At the DFT (PBEsol) level, B3AlN2P2 (P3m1, trigonal) shows a density of 3.071 g/cm³, a mean distance to the nearest neighbour of 1.731 Å, a lattice constant a of 3.025 Å, a lattice constant c of 10.19 Å and a mean distance from the B site to its first shell of neighbours of 1.725 Å. At the DFT (PBEsol) level, Al5P3As2 (I-4m2, tetragonal) (remark: doubtful) shows an electron effective mass of 0.36 m_e.